diamond-cubic germanium (space group #227), Zn in an interstitial position, charge-neutral by PBEsol (remark: from a small supercell, whose images affect the defect strongly; the host's gap nearly or wholly closes in this functional; sensitive to a small gap between the defect's levels) => on-site force constant of Zn (in any direction) 4.3 eV/Å²
the Al-rich antiphase boundary on (1 0 0) with displacement vector 1/2[1 -1 0] in L12 Al3Sc by PBEsol + Landauer transport (remark: the same calculation in r2SCAN missed its lab check on pure metals' clean boundaries) => specific resistance 1.38 fΩ m², mean electron reflection probability 44.5 %, Landauer conductance per area 0.3232 ×10¹⁵ S/m²
pristine TiN(100), reaction RuCp2 → C10H9Ru* + H* (by C-H scission, with the H going to the surface's N; RuCp2 = bis(cyclopentadienyl)ruthenium) at a full inhibitor layer of trimethoxy(propyl)silane (bound by Si(nPr)(OMe)3 → SiC5H13O2* + CH3O*; 1.7 per nm²), 1.78 nm² slab cell, gas phase at 10 Pa by transition-state theory on rev-vdW-DF2//r2SCAN+rVV10 (remark: not checked against measurements; the product can fall back, so it assumes a further step that takes 1 s; with estimated vibrations) => log10 of the net rate per site in s⁻¹, ignoring competing reactions (150 °C) -29.6, log10 of the net rate per site in s⁻¹, ignoring competing reactions (250 °C) -26.3, log10 of the net rate per site in s⁻¹, ignoring competing reactions (350 °C) -24.0
the gas-phase protolysis Pt(CH3)3Cp + HCOOH → Pt(HCOO)(CH3)2Cp + CH4 by PBE0-D3(BJ)//ωB97X-D3(BJ) (remark: the same calculation in ωB97M-V missed its lab check on transition metals' reaction enthalpies) => reaction enthalpy at 298 K -23.8 kJ/mol
an isolated pair of neutral P and Mo atoms, lowest electronic state found, the interaction energy over the bare nuclei's repulsion by scalar-relativistic r2SCAN (remark: not checked against measurements) => screening function (1.1 Å apart) 0.00828, screening function (1.2 Å apart) 0.00569, screening function (1.3 Å apart) 0.00386, screening function (1.4 Å apart) 0.00246, screening function (1.5 Å apart) 0.00142, screening function (1.6 Å apart) 0.000662
gaseous IrH(acac)Cl(CO)2, acac: acetylacetonate by ωB97X-D3(BJ) => dipole moment 3.90 D
the gas-phase dissociative electron attachment e⁻ + SnMeI2 → SnMeI⁻ + I by B2GP-PLYP-D3(BJ)//ωB97X-D3(BJ) (remark: not checked against measurements) => thermochemical threshold energy at 0 K 0.11 eV
amorphous In-Ga-Zn-O (In:Ga:Zn = 2:1:3), O atom (bonded to 2 In, 1 Ga and 1 Zn; 3.03 Å from the defect) at interstitial H (charge -1; as H on metal; nearest metals In at 1.8 Å, In at 2.5 Å, In at 2.9 Å, In at 3.2 Å and Zn at 3.3 Å) by r2SCAN (remark: such values missed their lab check; a learned potential made the glass; usually not the lowest form at this charge) => quadrupole coupling C_Q of ¹⁷O 2.51 MHz, field-gradient asymmetry η 0.85
amorphous In-Ga-Zn oxide (In:Ga:Zn = 4:2:3), Zn atom (bonded to 4 O; 2.50 Å from the defect) at interstitial H (charge +1; as a hydroxyl; nearest metals Zn at 2.4 Å, In at 2.5 Å, Zn at 2.5 Å, In at 2.6 Å and In at 2.6 Å) by r2SCAN (remark: not checked against measurements; a learned potential made the glass; without the cell's charged background, about 0.2 eV higher per unit of positive charge; with the core hole its sign may differ) => initial-state Zn 1s binding-energy shift (relative to its element's mean in the defect-free film) 0.22 eV, initial-state Zn 1s binding-energy shift (relative to the same atom without the defect) 0.28 eV
the reaction acac* + H2O* → Hacac* + OH* on Ru(10-15), Hacac: acetylacetone (enol), acac: acetylacetonate by harmonic transition-state theory on rev-vdW-DF2 (remark: this method missed its lab check on barriers) => log10 of the forward rate constant in s⁻¹ (200 °C, per site at unit coverages) 7.2, log10 of the forward rate constant in s⁻¹ (300 °C, per site at unit coverages) 7.9, log10 of the forward rate constant in s⁻¹ (400 °C, per site at unit coverages) 8.4, log10 of the backward rate constant in s⁻¹ (300 °C, per site at unit coverages) 7.3
an adlayer of CHC on Al/Co-terminated CoAl(110), 0.91 nm² cell by rev-vdW-DF2 (remark: not checked against measurements) => mean formation energy per adsorbate (1.1 per nm², against CH4(g) and H2(g)) 2.43 eV, mean formation energy per adsorbate (4.4 per nm², against CH4(g) and H2(g)) 2.29 eV, mean formation energy per adsorbate (5.5 per nm², against CH4(g) and H2(g)) 2.52 eV, mean formation energy per adsorbate (6.6 per nm², against CH4(g) and H2(g)) 2.69 eV, mean formation energy per adsorbate (7.7 per nm², against CH4(g) and H2(g)) 2.98 eV, mean formation energy per adsorbate (8.8 per nm², against CH4(g) and H2(g)) 3.25 eV
reactant complex of the gas-phase ligand exchange Mo(CH2CHCH2)Cp(CO)2 + AlH3 → MoH(CH2CHCH2)(CO)2 + AlH2Cp, multiplicity = 1 by r2SCAN-D4//ωB97X-D3(BJ) (remark: not checked against measurements) => enthalpy at 298 K relative to the separated reactants -67.3 kJ/mol
SiO$_2$ (amorphous, 4.1 surface OH per nm²), C atom (in a molecule with no bond to the surface; bonded to 3 H and C; one of 6 alike) of intact adsorbed SiH2(NHtBu)2, surface coverage 0.69 nm⁻² by r2SCAN ΔSCF on r2SCAN+rVV10 geometries (remark: its lab check passed, but had no case like this; one small patch, and a learned potential made the glass; the surface is metastable, as it has a lower form) => core-level C 1s binding energy (from the vacuum level of the adsorbate-free surface, calibrated to one measured line) 289.88 eV
W(110) (clean surface), bis(tert-butylimido)bis(dimethylamido)molybdenum adsorbed on a full inhibitor layer of acetic acid (bound by AcOH → C2H3O2* + ½ H2; 7.4 per nm²), less one molecule per cell,, A = 1.48 nm² per cell by r2SCAN+rVV10 (remark: not checked against measurements) => molecular adsorption energy (negative if bound) -0.61 eV
amorphous InGaZnO4 (cooled at 3 K/ps), Ga atom (bonded to 5 O at 1.90 to 1.99 Å), defect-free, quenched sample 8 by r2SCAN (remark: such values missed their lab check; a learned potential made the glass) => quadrupole coupling C_Q of ⁷¹Ga -12.1 MHz, field-gradient asymmetry η 0.26
β-Ga2O3 (C2/m) with W on 8.33% of the Ga sites (3.2×10²¹ cm⁻³), periodic array of neutral dopants, site beside 6 O, at the undoped r2SCAN lattice, site symmetry m, no spin-orbit coupling by LAK on r2SCAN geometries (remark: not checked against measurements) => magnetic moment per dopant 2.99 μB, magnetic moment on W 2.31 μB, magnetic moment on W's neighbors 0.14 μB
a-HfO$_2$ with an OH site density of 6.7 sites/nm², trichloro(cyclopentadienyl)hafnium adsorbed on a full inhibitor layer of (dimethylamino)trimethylsilane (bound by SiMe3(NMe2) + H* → SiC3H9* + C2H7N; 2.5 per nm²), A = 1.19 nm² per cell by r2SCAN+rVV10 (remark: one patch of a glass that a learned potential made) => shortest distance from the molecule's Cl to the surface's H 2.74 Å, height of the precursor's Hf above the undisturbed layer's top heavy atom 0.1 Å, net Bader charge of the adsorbed molecule 0.00 e
antipolar Pbca Hf$_{0.5}$Zr$_{0.5}$O$_2$ (001) slab in vacuum (4 cation layers), clean slab, Hf and Zr on alternating planes, indexed to a 10.0 × 5.2 × 5.1 Å bulk cell by r2SCAN+rVV10 (remark: not checked against measurements; the k-mesh can miss a band edge) => ionisation energy (mean of both faces) 7.08 eV, electron affinity (mean of both faces) 3.07 eV, calculated band gap (counting any surface states) 4.01 eV
Si(100)-2×1 fully covered by H–Si–Si–OH dimers with the same orientation along the row, bis(ethylcyclopentadienyl)ruthenium adsorbed on a full inhibitor layer of (dimethylamino)trimethylsilane (bound by SiMe3(NMe2) + H* → SiC3H9* + C2H7N; 3.4 per nm²), less one molecule per cell,, 1.18 nm² slab cell, gas phase at 10 Pa by transition-state theory on HSE06-D3(BJ)//r2SCAN+rVV10 (remark: not checked against measurements; with estimated vibrations) => log10 of the equilibrium fractional coverage by the intact molecule, ignoring reactions (250 °C) -5.5
beta-silicon nitride, pair made of C replacing Si and O replacing N, charge 0, spin 1/2, on the N site with 3 Si at a mean 1.73 Å, about Cs symmetry, nucleus: C with 3 N at 1.44 to 1.46 Å, part of the defect and with the most spin by HSE06 => principal ¹³C hyperfine value (smallest in size) 128 MHz, principal ¹³C hyperfine value (middle in size) 130 MHz, principal ¹³C hyperfine value (largest in size) 352 MHz, core-polarization part of the isotropic ¹³C hyperfine coupling -87.8 MHz
Ti(SiH$_3$)Cl$_3$ → Ti(SiH$_3$)Cl$_2$ + Cl (gas phase) by ωB97M-V//ωB97X-D3(BJ) (remark: not checked against measurements) => bond dissociation energy at 0 K 4.14 eV
OH-covered wurtzite CoO(0001) (5.7 bridging OH/nm²) as a model for the native oxide on Co, reaction [C2H3O2]* + Hf(NMe2)4 → NMe2* + [C2H3O2]Hf(NMe2)3* (Hf(NMe2)4 = tetrakis(dimethylamido)hafnium) at a full inhibitor layer of acetic acid (bound by AcOH + OH* → C2H3O2* + H2O; 5.7 per nm²), less one molecule per cell,, A = 1.40 nm² per cell by optB88-vdW//r2SCAN+rVV10 (remark: not checked against measurements; other bonds change too; this method nearly closes the oxide's gap) => reaction energy (from the separated reactants to the adsorbed products) -0.23 eV
gaseous W(HCOO)(OH)Cl2 by ωB97M-V//ωB97X-D3(BJ) (remark: the singlet is spin-contaminated, so the true gap may be twice this; strong spin-orbit coupling is left out) => energy of the singlet relative to the triplet 32.4 kJ/mol
CH3NH2 adsorbed on Si-terminated hexagonal MoSi2(10-11) by rev-vdW-DF2 => shortest bond from adsorbate N to surface Si 1.98 Å, C-H bond length within the adsorbate 1.10 Å, C-N bond length within the adsorbate 1.49 Å, longest N-H bond length within the adsorbate 1.04 Å
gas-phase ion-pair formation e⁻ + SbCl2(NHMe) → SbCl2⁻ + NHMe⁺ (rearranged) + e⁻ by ωB97M-V//ωB97X-D3(BJ) (remark: not checked against measurements; a ground state's spin is unsure) => thermochemical threshold energy at 0 K 6.67 eV
amorphous Ga-Zn-O with Ga:Zn = 2:1, O atom (neighbours Ga at 1.84 Å (which has 4 O), Ga at 1.87 Å (4 O), Ga at 2.13 Å (4 O); 4.8 Å from the defect) at an O vacancy holding one H (charge 0; as H on metal; the missing O was bonded to 3 Ga; nearest metals Ga at 1.5 Å, Ga at 2.0 Å, Ga at 2.7 Å, Zn at 2.8 Å and Zn at 3.4 Å) by r2SCAN (remark: a learned potential made the glass; this form is never the stable one in HSE06) => net s spin on the atom (in its PAW sphere) 0.017 electrons, net p spin on the atom (in its PAW sphere) 0.061 electrons
beta-gallium(III) oxide, pair made of an O vacancy defect and an O vacancy defect, 3-fold Ga-coordinated O site (mean distance 1.91 Å) and 3-fold Ga-coordinated O site (mean distance 1.87 Å), total magnetic moment 1 μB for q = +1 and 0 μB for q = 0, metastable configuration for q = 0 by DD-r2SCAN (remark: one charge is never the lowest (negative U); one vibration describes it poorly; the host also self-traps holes; such barriers missed their lab check, and real ones can be far lower) => Marcus capture barrier (hole capture at charge 0) 1.24 eV
formation of [Fe(H$_2$PO$_2$)(H$_2$O)$_5$]²⁺ from [Fe(H$_2$O)$_6$]³⁺ and H$_2$PO$_2$⁻ in aqueous solution with release of H$_2$O, ligand, in any protonation state: hypophosphite by r2SCAN-D4/SMD//B3LYP-D4 with no outer waters (remark: the same calculation in ωB97M-V/SMD missed its lab check; the method's mean absolute error on like measurements is 8.8 log units) => log10 of the binding constant at 25 °C 15.1
hydroxylated monoclinic-phase ZrO$_2$ ($\bar{1}$11), bridging OH site density 4.5 per nm², reaction O-H* + HfCl4 → O-HfCl3* + HCl (first ligand exchange), A = 1.33 nm² per surface cell by r2SCAN+rVV10 => zero-point correction to the transition-state energy (relative to the separated reactants) 0.00 eV, zero-point correction to the reaction energy (from the separated reactants to the separated products) -0.10 eV
alpha-quartz GeO2 (space group P3121), Cr on Ge's site, with the pure elements as reservoirs by HSE06 (remark: a hybrid suits this metal reservoir poorly; not checked against measurements) => formation energy with Fermi level in mid gap 0.00 eV, most stable charge with Fermi level in mid gap 0.00 e, formation energy with Fermi level at valence band top (charge +2) -3.04 eV, formation energy with Fermi level at valence band top (charge +1) -2.12 eV, formation energy with Fermi level at valence band top (charge 0) 0.00 eV, formation energy with Fermi level at valence band top (charge -1) 4.72 eV
aluminum nitride (space group #186), wurtzite-type, sheared along [$\bar{1}$2$\bar{1}$0] on (10$\bar{1}$0) with the remaining stresses relaxed to zero by r2SCAN => distance between the Al-N neighbours that the load stretches most (at 0% shear strain) 1.887 Å, distance between the Al-N neighbours that the load stretches most (at 1.4% shear strain) 1.890 Å, distance between the Al-N neighbours that the load stretches most (at 3.5% shear strain) 1.894 Å, distance between the Al-N neighbours that the load stretches most (at 7% shear strain) 1.902 Å, distance between the Al-N neighbours that the load stretches most (at 10.5% shear strain) 1.908 Å, distance between the Al-N neighbours that the load stretches most (at 14% shear strain) 1.915 Å
BNB_ads on iridium (211) by rev-vdW-DF2 => net Bader charge on the adsorbate 0.21 e, work function change on adsorption (one adsorbate per 1.09 nm²) 0.10 eV, highest harmonic wavenumber of the adsorbate 1167 cm-1